Simulation summary

| compound | space group | theory | N(E) within ~0.4 eV of EF [states/eV per atom] |
|---|---|---|---|
| orthorhombic cobalt sulfarsenide | Pmn2_1, #31 | WC | 0.148 |